First-principles data

Formula	Symmetry	System	Theory	Remark	Result
sublimation Fe2(C4H14NSi2)4(s) → Fe2(C4H14NSi2)4(g) (C4H14NSi2 has SMILES C[SiH](C)[N-][SiH](C)C)	-	molecular solid crystallizing in P-1, primitive cell containing 1 formula unit	rev-vdW-DF2	this method missed its lab check on differences between like compounds; probably too high, as the crystal has no thermal expansion or disorder; the crystal's bond lengths may be wrong, to judge by measurements	sublimation entropy at 298 K and 1 bar 282 J/(mol K)
α-quartz SiO2	-	Li_i–N_O center, overall spin moment 1 μB when the defect charge is -1, 0 μB when it is -2, metastable arrangement when it is -2	r2SCAN	one charge is never the lowest (negative U); the pair isn't bound at some charges; from an extrapolated curve; such values missed their lab check	relaxation energy (charge -2, from the geometry of charge -1) 2.11 eV
O monovacancy close to the am-Al2O3/beta-Ga2O3(-201) heterointerface	-	site with 4 Ga nearest neighbours, 6.0 Å into β-Ga2O3 from interface 1	HSE06	one site in one model; a metastable level; this method missed its lab check	transition level above valence band of amorphous Al2O3 (+1/0) 2.15 eV; transition level below conduction band of amorphous Al2O3 (+1/0) 3.29 eV
amorphous Ga2O3	-	O atom (bonded to 3 Ga; 2.78 Å from the defect) at an O vacancy holding two H (charge +2; as one H on metal and a hydroxyl; the missing O was bonded to 3 Ga; nearest metals Ga at 1.7 Å, Ga at 2.1 Å, Ga at 2.9 Å, Ga at 3.3 Å and Ga at 3.4 Å)	r2SCAN	not checked against measurements; a learned potential made the glass; without the cell's charged background, about 0.2 eV higher per unit of positive charge; with the core hole its sign may differ	initial-state O 1s binding-energy shift (relative to its element's mean in the defect-free film) 0.29 eV; initial-state O 1s binding-energy shift (relative to the same atom without the defect) 0.37 eV
clean Ru(0001)	-	band of the rock of CH3 bonded to Ru and Si (mixed with the rock of CH3 bonded to Si; the highest in wavenumber of 3 such; one mode per cell) at the reacting site before the step Cl* + SiMe3* → SiMe3Cl (earlier: SiMe3Cl dissociates at its bond to Cl), lateral cell size 1.0 nm²	PBEsol	not checked against measurements	infrared intensity (per cell, field normal to the surface) 37 km/mol
a-Si3N4 surface at coverages of 4.3 nm⁻² for NH2 and 4.3 nm⁻² for NH	-	C atom (in C11H20O2; bonded to 2 C and O) of reacted 2,2,6,6-tetramethyl-3,5-heptanedione (enol) (inserted into a surface Si-N bond), surface coverage 0.43 nm⁻²	PBEsol ΔSCF on r²SCAN+rVV10 geometries	its lab check passed, but had no case like this; one small patch, and a learned potential made the glass; the surface is metastable, as it has a lower form; other products may be lower	core-level C 1s binding energy (from the vacuum level of the adsorbate-free surface, calibrated to one measured line) 290.19 eV
Mo_i in amorphous As2Se3	-	total charge +4, EF halfway between the band edges, sample mean over cells with the metal at each cell's lowest-energy site	HSE06 on r²SCAN geometries	not checked against measurements; a learned potential made the glass; the guest binds to a flaw of the glass in some cells	solution energy (against a free Mo atom) -2.73 eV
clean (-111) face of HfO2 in the monoclinic phase	-	F atom (bonded to B) of intact adsorbed BF3, surface coverage 0.76 nm⁻²	r²SCAN on r²SCAN+rVV10 geometries	-	Bader charge of F (ground state) -0.84 e; Bader charge of F (with the core hole, counting its charge) 0.01 e; adsorbate's gain of Bader electrons with the core hole (which overstates the charge transfer) 0.15
AlP	No. 216	pure shear stress on the (111) plane in the [-1-12] direction	r2SCAN	-	volume change (at 1.4% shear strain) 0.0 %; volume change (at 3.5% shear strain) 0.0 %; volume change (at 7% shear strain) -0.1 %; volume change (at 10.5% shear strain) -0.3 %; volume change (at 14% shear strain) -0.5 %; volume change (at 17.5% shear strain) -0.7 %
clean monoclinic ZrO2(-111) substrate after COS adsorption	-	non-dissociative adsorption, θ = 0.75 nm⁻²	RPBE-D3//r²SCAN+rVV10	not checked against measurements	adsorption energy (negative if bound) -0.63 eV
acetylacetonate complex Rh(acac)(CO)2* splitting into Rh(acac)(CO)* and CO* on Rh(211) precovered to 7.9 O per nm²	-	1.78 nm² cell, acac: acetylacetonate	r²SCAN+rVV10//rev-vdW-DF2	the same calculation in rev-vdW-DF2 missed its lab check on clean surfaces' barriers; the slab's lower magnetic state isn't used; it binds differently on the clean surface	energy of the transition state less that on the clean surface, both relative to the gas 3.18 eV
ordered Ge0.25Si0.75	No. 115	point defect I_Ge, alloy with ordered site occupancies	DD-RSH-CAM	this method missed its lab check	transition level below conduction band (+1/0) 0.06 eV
wurtzite GaN	-	Li_Ga–B_Ga center, charge -2, atom: B with 4 N at 1.55 to 1.71 Å, part of the defect	r2SCAN	-	Bader charge of B (ground state) 2.17 e
c-BN	-	V_N–Si_B center, most stable configuration of each charge state	HSE06	not checked against measurements	relaxation volume (charge +1, Fermi level at the valence band top) 3.7 Å³; relaxation volume (charge +1, Fermi level at the conduction band bottom) 4.2 Å³; slope of the formation energy with tensile biaxial strain in the (001) plane (charge +1, Fermi level at the valence band top, minimum over orientations) -207 meV/%; slope of the formation energy with tensile biaxial strain in the (001) plane (charge +1, Fermi level at the valence band top, maximum over orientations) -115 meV/%; slope of the formation energy with tensile strain under uniaxial stress along [110] (charge +1, Fermi level at the valence band top, minimum over orientations) -183 meV/%; slope of the formation energy with tensile strain under uniaxial stress along [110] (charge +1, Fermi level at the valence band top, maximum over orientations) 18 meV/%
HBr/hexagonal La2O3(0001) at 11.6 HBr nm⁻², from the clean surface	-	removal of one surface atom as LaBr3(g), lateral cell area of 1.20 nm²	RPBE//r²SCAN+rVV10	not checked against measurements; a rebuilt layer, which a real surface needn't reach; an upper bound	removal energy (at the easiest site found, with any ligands taken from the surface) 3.03 eV
alpha-As2Te3	No. 12	point defect Ba_As, 4i site, CN = 3 (Te), d_avg = 2.67 Å, optimal growth limit for incorporation, with μ_Ba − μ_Ba(elemental) = -4.29 eV and μ_As − μ_As(elemental) = 0 eV	r²SCAN+rVV10 with HSE06 band edges	a lower state may be missing; not checked against measurements	formation energy with Fermi level at valence band top (charge -1) 1.54 eV; formation energy with Fermi level in mid gap 1.16 eV
GaN (hexagonal, P63mc) with 2.78% Sn occupancy on the N site (1.2×10²¹ cm⁻³)	-	neutral dopants in a periodic supercell, undoped r2SCAN lattice parameters, without SOC	r2SCAN	not checked against measurements	dopant scattering potential for holes (rms matrix element times cell volume, between states 0.61 Å⁻¹ apart and 0.17 eV from the band edge) 60 eV Å³
C on O's site with added H near the interface of amorphous Al2O3 on amorphous InGaZnO4	-	6.3 Å into the amorphous InGaZnO4 from interface 2	HSE06	one site in one model; its depth differs with its charge	net spin moment (charge state +1) 0.00 μB
gaseous GaMe2(nBu)	-	name: butyldimethylgallium	G0W0@ωB97X-D3(BJ)//ωB97X-D3(BJ)	-	binding energy of occupied level 1 (counted from the highest, with levels of like energy grouped) 9.2 eV
the gas-phase ligand exchange Mo((CH3)3CN)2(N(CH3)2)2 + AlH3 → MoH((CH3)3CN)2(N(CH3)2) + AlH2(N(CH3)2)	-	-	PW6B95-D3(BJ)//ωB97X-D3(BJ)	not checked against measurements	reaction enthalpy at 298 K -43.4 kJ/mol
O vacancy with added Cl near the interface of Al2O3 on cation-terminated In0.5Ga0.5As(001)	-	interface 1 (cation-terminated upper (001) face of In0.5Ga0.5As under Al2O3), 0.1 Å into In0.5Ga0.5As	HISS	one site in one model; one charge is only metastable; includes a wider rearrangement of the stack; its depth differs with its charge; the same calculation in HSE06 missed its lab check	transition level above valence band of In0.5Ga0.5As (+1/0) 1.58 eV; transition level above valence band of In0.5Ga0.5As (+1/-1) 0.89 eV
gaseous WCl4	-	name: tungsten tetrachloride	G0W0@ωB97X-D3(BJ)//ωB97X-D3(BJ)	not checked against measurements	binding energy of occupied level 1 (counted from the highest, with levels of like energy grouped) 8.5 eV; binding energy of occupied level 2 (counted from the highest, with levels of like energy grouped) 12.0 eV; binding energy of occupied level 3 (counted from the highest, with levels of like energy grouped) 12.3 eV; binding energy of occupied level 4 (counted from the highest, with levels of like energy grouped) 12.9 eV; binding energy of occupied level 5 (counted from the highest, with levels of like energy grouped) 13.3 eV; binding energy of occupied level 6 (counted from the highest, with levels of like energy grouped) 14.0 eV
Ag3Sn	No. 59	D0a, axes ordered b < c < a, shear system (010)[100] with the remaining five stress components relaxed	r2SCAN	-	distance between the Ag-Sn neighbours that the load stretches most (at 10.5% shear strain) 3.146 Å; distance between the Ag-Sn neighbours that the load stretches most (at 12.1% shear strain) 3.180 Å; distance between the Ag-Sn neighbours that the load stretches most (at 14% shear strain) 3.222 Å; distance between the Ag-Sn neighbours that the load stretches most (at 17.5% shear strain) 3.301 Å
non-crystalline In-Zn oxide of metal composition In:Zn = 5:1	-	O atom (bonded to 4 In; 3.94 Å from the defect) at an O vacancy (charge +2; the missing O was bonded to 2 In and 2 Zn; nearest metals Zn at 2.3 Å, In at 2.4 Å, In at 2.4 Å, Zn at 2.7 Å and In at 3.8 Å)	HSE06 on r²SCAN geometries	such values missed their lab check; a learned potential made the glass	quadrupole coupling C_Q of ¹⁷O 2.63 MHz
ZnInGaO4	No. 160	O vacancy, ordered structure, O site coordinated by 1 Zn and 3 In, neutral charge state	r²SCAN + T-matrix	not checked against measurements; the real, disordered material conducts heat much less well; a lower structure may have been missed; this charge state may not be the stable one	lowest resonant phonon-scattering frequency (sharp or broad, from the scattering phase shifts) 1.7 THz
the gas-phase protolysis NbF5 + CH3CH2OH → Nb(CH3CH2O)F4 + HF	-	-	PBE0-D3(BJ)//ωB97X-D3(BJ)	the same calculation in ωB97M-V missed its lab check on activation energies; the saddle lies below the separated products	activation enthalpy at 298 K (from separated reactants, singlet path) -7.6 kJ/mol
single Sb adatom at a type-A step edge (square microfacet) of Zn(0001)	-	-	transition-state theory on r²SCAN+rVV10	this method missed its lab check on barriers	rate per path of descending the step by a hop (25 °C) 7.2e+10 s⁻¹
ordered GeSe0.25S0.75	No. 2	point defect Na_Ge, ordered compound, not a random alloy, Wyckoff site 2i, 3 × S at d_avg = 2.44 Å	DD-RSH-CAM	-	distance from the Na atom to its nearest neighbour, S (charge -1) 2.75 Å; displacement of the Na atom from the lattice site (charge -1) 0.26 Å
the reaction HN(CH3)2* → CH3NHCH2* + H* on Co/Si-terminated CoSi2(110)	-	-	harmonic transition-state theory on RPBE//rev-vdW-DF2	-	log10 of the forward rate constant in s⁻¹ (200 °C) 1.4; log10 of the forward rate constant in s⁻¹ (300 °C) 3.3; log10 of the forward rate constant in s⁻¹ (400 °C) 4.6; log10 of the backward rate constant in s⁻¹ (300 °C, per site at unit coverages) 4.7; log10 of the reaction probability per collision from the gas (300 °C) -10.3
ferroelectric Pca2_1 Hf0.5Zr0.5O2(001) film sandwiched between Ti-terminated TiN(111) electrodes under short-circuit conditions	-	8 cation planes thick, ordered alloy, rock-salt TiN strained to fit the film, single domain, polarization counted from cubic fluorite, with Ga in place of all the outermost cations and 1/2 O removed for each outermost cation at its top interface, polarized toward the top interface	r²SCAN+rVV10	not checked against measurements; an interface reacted	out-of-plane zero-field polarization of the structure in the film's middle (counted from cubic fluorite) 59.9 μC/cm²; electric displacement field in the film's middle 61.4 μC/cm²; out-of-plane strain in the film's middle (relative to the bulk at the same in-plane lattice) -0.2 %
fifth transition state in the aqueous cleavage of the B-N bond of B(NH2)2-NHB(NH2)2 (a cluster model of boron nitride) by water (helped by H3PO4)	-	3 further explicit waters, etchant at 1 mol/L, associative path; at this point: B-N breaks	B3LYP-D4/C-PCM	-	B-N distance (bond to the leaving group) 2.289 Å; magnitude of the imaginary frequency 192 cm-1
bare Ta(110)	-	C atom (in C6H14NSi; bonded to 3 H and C; one of 4 alike) of reacted SiH3(NiPr2) (split into C6H14NSi (on Ta) and 3 × H (on Ta)), coverage 0.81 per nm²	r²SCAN ΔSCF on r²SCAN+rVV10 geometries	its lab check passed, but had no case like this; other products may be lower; the hole is probably overscreened in this small cell; a charge-transfer final state, so the main line may lie higher	core-level C 1s binding energy (from the Fermi level, calibrated to one measured line) 284.61 eV